PBE0-D3(BJ)//ωB97X-D3(BJ) run on gas-phase formation of RuCl₂F₃ and HF from RuClF₄ and HCl by protonolysis (remark: the same calculation in ωB97M-V missed its lab check on transition metals' reaction enthalpies) finished: reaction enthalpy at 298 K = -35.6 kJ/mol
CCSD(T)//ωB97X-D3(BJ) run on the gas-phase protolysis W(CH3O)Cl5 + CH3OH → W(CH3O)2Cl4 + HCl (remark: the same calculation in ωB97M-V missed its lab check on transition metals' reaction enthalpies) finished: reaction enthalpy at 298 K = -66.2 kJ/mol
PW6B95-D3(BJ)//ωB97X-D3(BJ) run on the gas-phase ligand exchange GeH4 + BCl3 → GeH3Cl + BHCl2 (remark: not checked against measurements) finished: reaction enthalpy at 298 K = 6.7 kJ/mol
r²SCAN-D4//ωB97X-D3(BJ) run on the gas-phase reaction MoH2Cp2 + cyclo[NHSiH2NHSiH2] → MoH(cyclo[NSiH2NHSiH2])Cp2 + H2, second reactant: a molecular model of a silazane ring of two Si; surface modeled: silicon nitride (remark: not checked against measurements; a structure keeps a stray imaginary mode) finished: reaction enthalpy at 298 K = 19.0 kJ/mol
CCSD(T)//ωB97X-D3(BJ) run on the gas-phase protolysis Ta(CH3O)2(OH)3 + H2O → Ta(CH3O)(OH)4 + CH3OH (remark: the same calculation in ωB97M-V missed its lab check on transition metals' reaction enthalpies) finished: reaction enthalpy at 298 K = 17.7 kJ/mol
PBE0-D3(BJ)//ωB97X-D3(BJ) run on gas-phase ligand-exchange reaction IrH₃F₃ + AlH₃ → IrH₄F₂ + AlH₂F (remark: not checked against measurements; a species has a lower, rearranged form; strong spin-orbit coupling is left out; a species is a high-lying quartet, not what would really form) finished: reaction enthalpy at 298 K = -192.6 kJ/mol
PBE0-D3(BJ)//ωB97X-D3(BJ) run on gas-phase protolytic release of cyclopentadiene from CpRh(butadiene) by CH₃OH, leaving Rh(CH₂CHCHCH₂)(CH₃O) (remark: the same calculation in ωB97M-V missed its lab check on transition metals' reaction enthalpies) finished: reaction enthalpy at 298 K = 176.8 kJ/mol
ωB97M-V//ωB97X-D3(BJ) run on gas-phase ligand exchange Co(Me-amd)2 + SiH2Cl2 → Co(Me-amd)Cl + SiH2ClN(C(CH3)(NCH3))(CH3), Me-amd: N,N'-dimethylacetamidinate (remark: not checked against measurements) finished: reaction enthalpy at 298 K = -23.5 kJ/mol, Gibbs energy of reaction at 100 °C and 1 bar = -30.3 kJ/mol, Gibbs energy of reaction at 200 °C and 1 bar = -32.0 kJ/mol, Gibbs energy of reaction at 300 °C and 1 bar = -33.7 kJ/mol, Gibbs energy of reaction at 400 °C and 1 bar = -35.3 kJ/mol
r²SCAN-D4//ωB97X-D3(BJ) run on gas-phase formation of GeF₄ and H₂ from GeHF₃ and HF by protonolysis finished: reaction enthalpy at 298 K = -42.8 kJ/mol
PW6B95-D3(BJ)//ωB97X-D3(BJ) run on gas-phase ligand-exchange reaction WHCl₄ + SiH₄ → WH₂Cl₃ + SiH₃Cl (remark: not checked against measurements; a structure keeps a stray imaginary mode; strong spin-orbit coupling is left out) finished: reaction enthalpy at 298 K = -3.9 kJ/mol
r²SCAN-D4//ωB97X-D3(BJ) run on gas-phase formation of Ir(PH₂)F₅ and HF from IrF₆ and PH₃ by protonolysis (remark: the same calculation in ωB97M-V missed its lab check on transition metals' reaction enthalpies; spin-contaminated; a ground state's spin is unsure; a species has a lower, rearranged form; strong spin-orbit coupling is left out) finished: reaction enthalpy at 298 K = -37.2 kJ/mol
ωB97M-V//ωB97X-D3(BJ) run on the gas-phase abstraction Pt(MeCp)(CH3)3 + CF3 → Pt(cyclo[C(CH2)CHCHCHCH])(CH3)3 + CHF3 (remark: this method missed its lab check on transition metals' reaction enthalpies) finished: reaction enthalpy at 298 K = -58.1 kJ/mol, Gibbs energy of reaction at 100 °C and 1 bar = -57.3 kJ/mol, Gibbs energy of reaction at 200 °C and 1 bar = -57.7 kJ/mol, Gibbs energy of reaction at 300 °C and 1 bar = -58.3 kJ/mol, Gibbs energy of reaction at 400 °C and 1 bar = -58.9 kJ/mol
CCSD(T)//ωB97X-D3(BJ) run on gas-phase ligand-exchange reaction GaH₂(C₂H₅) + SiH₄ → GaH₃ + SiH₃CH₂CH₃ (remark: not checked against measurements) finished: reaction enthalpy at 298 K = -5.6 kJ/mol
r²SCAN-D4//ωB97X-D3(BJ) run on gas-phase protolysis Ni(EtCp)2 + N2H4 → Ni(NH2NH)(EtCp) + EtCpH, EtCpH: 1-ethylcyclopentadiene (remark: the same calculation in ωB97M-V missed its lab check on transition metals' reaction enthalpies) finished: reaction enthalpy at 298 K = 83.1 kJ/mol
r²SCAN-D4//ωB97X-D3(BJ) run on gas-phase formation of Al(CH₃)₂(PH₂) and CH₄ from Al(CH₃)₃ and PH₃ by protonolysis finished: reaction enthalpy at 298 K = -55.0 kJ/mol
ωB97M-V//ωB97X-D3(BJ) run on gas-phase formation of SiH₂Br₂ and HBr from SiHBr₃ and H₂ by protonolysis finished: reaction enthalpy at 298 K = 73.3 kJ/mol, Gibbs energy of reaction at 100 °C and 1 bar = 61.9 kJ/mol, Gibbs energy of reaction at 200 °C and 1 bar = 59.0 kJ/mol, Gibbs energy of reaction at 300 °C and 1 bar = 56.3 kJ/mol, Gibbs energy of reaction at 400 °C and 1 bar = 53.7 kJ/mol
CCSD(T)//ωB97X-D3(BJ) run on gas-phase formation of InH₂F and HF from InHF₂ and H₂ by protonolysis finished: reaction enthalpy at 298 K = 43.8 kJ/mol
CCSD(T)//ωB97X-D3(BJ) run on homogeneous gas reaction GeH₄ + NH₂ → GeH₃ + NH₃ (abstraction route) finished: reaction enthalpy at 298 K = -86.3 kJ/mol
ωB97M-V//ωB97X-D3(BJ) run on ZrCl₄ + (CH₃)₃CNH₂ → Zr((CH₃)₃CNH)Cl₃ + HCl (protonolysis, gas phase) (remark: this method missed its lab check on transition metals' reaction enthalpies) finished: reaction enthalpy at 298 K = 57.4 kJ/mol, Gibbs energy of reaction at 100 °C and 1 bar = 62.4 kJ/mol, Gibbs energy of reaction at 200 °C and 1 bar = 64.3 kJ/mol, Gibbs energy of reaction at 300 °C and 1 bar = 66.3 kJ/mol, Gibbs energy of reaction at 400 °C and 1 bar = 68.2 kJ/mol
r²SCAN-D4//ωB97X-D3(BJ) run on gas-phase silylation Rh(acac)(cod) + SiH₂Cl₂ → Rh(SiHCl₂)(cod) + Hacac, Hacac: acetylacetone (enol), acac: acetylacetonate, cod: 1,5-cyclooctadiene (remark: not checked against measurements; an atom bridges the metal and another atom in the product) finished: reaction enthalpy at 298 K = 93.9 kJ/mol
CCSD(T)//ωB97X-D3(BJ) run on gas-phase ligand-exchange reaction MoHCl₃ + SiH₄ → MoH₂Cl₂ + SiH₃Cl (remark: not checked against measurements) finished: reaction enthalpy at 298 K = 60.7 kJ/mol
PW6B95-D3(BJ)//ωB97X-D3(BJ) run on gas-phase ligand-exchange reaction AlH₂F + SiH₄ → AlH₃ + SiH₃F (remark: not checked against measurements) finished: reaction enthalpy at 298 K = 65.0 kJ/mol
PW6B95-D3(BJ)//ωB97X-D3(BJ) run on gas-phase ligand exchange Ti(CH3)2Cp2 + AlH3 → TiH(CH3)2Cp + AlH2Cp (remark: not checked against measurements) finished: reaction enthalpy at 298 K = 90.3 kJ/mol
ωB97M-V//ωB97X-D3(BJ) run on gas-phase ligand-exchange reaction In(C₂H₅)₂(CH₃) + Zn(C₂H₅)₂ → In(C₂H₅)₃ + Zn(C₂H₅)(CH₃) (remark: not checked against measurements) finished: reaction enthalpy at 298 K = -4.6 kJ/mol, Gibbs energy of reaction at 100 °C and 1 bar = -3.5 kJ/mol, Gibbs energy of reaction at 200 °C and 1 bar = -3.1 kJ/mol, Gibbs energy of reaction at 300 °C and 1 bar = -2.8 kJ/mol, Gibbs energy of reaction at 400 °C and 1 bar = -2.4 kJ/mol